Computed values

compound & symmetry & case & method & result \\
\hline
tetragonal TaCuNa2Se4 & P-42m & - & r²SCAN & net spin moment 0.00 μB/atom \\
cubic Os2HfSc & Fm-3m & face: (1 1 0) & r²SCAN & minimum surface energy among terminations of the (110) plane 1.96 J/m² \\